Simulation summary

trigonal NbSeS in P3̄m1 by r²SCAN+rVV10 -> reflectance (450 nm) 38 %, reflectance (550 nm) 32 %, reflectance (633 nm) 31 %, reflectance (650 nm) 31 %
Sr4Cu2Zn3 in C2/m by DFT-r2SCAN -> reflectance (450 nm) 56 %, reflectance (550 nm) 60 %, reflectance (633 nm) 66 %, reflectance (650 nm) 67 %
cubic Ra₂GdNpO₆ in Fm3̄m by r²SCAN+U -> mean Bader basin volume (Ra) 27.5 Å³, mean Bader basin volume (Gd) 14.0 Å³, mean Bader basin volume (Np) 14.6 Å³, mean Bader basin volume (O) 15.0 Å³
cubic Ho₃Os₄Ge₁₃ in Pm3̄n by DFT-r2SCAN -> nearest neighbours (Os–Ge) 2.48 Å, nearest neighbours (Ge–Ge) 2.59 Å, nearest neighbours (Ho–Ge) 3.18 Å
monoclinic BaHgBe₂F₈ in C2/m by DFT-r2SCAN -> distance to the next valence band 0.26 eV
tetragonal Zr₅Fe₃ in P4/mmm by DFT-r2SCAN -> permittivity at 633 nm (ε1) -2.7, permittivity at 633 nm (ε2) 23
triclinic MnSb₄O₁₂ in P1 by r²SCAN+U -> mean spins with what they induce (Mn) 3 μB
monoclinic Rb₂CdPaSe₄ in P2/m by r²SCAN+rVV10 -> nearest neighbours (Cd–Se) 2.85 Å, nearest neighbours (Pa–Se) 2.88 Å, nearest neighbours (Rb–Se) 3.35 Å
tetragonal YCuMg₃₀O₃₂ in P4/mmm by r²SCAN + SOC -> valence spin splitting 0.00 meV, valence spin splitting coefficient α 0.00 eV Å, conduction spin splitting 0.00 meV, conduction spin splitting coefficient α 0.00 eV Å
tetragonal Sc₃Zn₂ in P4/mmm by DFT-r2SCAN -> permittivity at 633 nm (ε1) 0.64, permittivity at 633 nm (ε2) 15
monoclinic Ce₂TaS₆ in P2₁/c by DFT-r2SCAN -> resistivity times mean free path along worst axis 230 ×10⁻¹⁶ Ω m², spin polarisation of current 99 %
hexagonal Ti₄GaSnC₂ in P6̄m2 by DFT-r2SCAN -> field gradient Vzz (Ga) -15.7 ×10²¹ V/m², field gradient's asymmetry (Ga) 0.00, quadrupole coupling size (Ga) 65.1 MHz, highest NQR line (Ga) 32.6 MHz, field gradient Vzz (Sn) -29.8 ×10²¹ V/m², field gradient's asymmetry (Sn) 0.00